Calculated properties

With r2SCAN+SOC, we obtain for the Nb$_{5}$SiAs$_{2}$(1 0 0) surface in I4/mcm (10.0-Å-thick slab) a density of states within about 0.2 eV of the Fermi energy of 0.596 states/eV per atom.